Calculated properties

crystal & theory & remark & thermochemical onset at 0 K [eV] \\
\hline
the gas-phase dissociative electron attachment e⁻ + InMe2(AsH3) → InMe2⁻ + AsH3 & r2SCAN-D4//ωB97X-D3(BJ) & not checked against measurements & -0.96 \\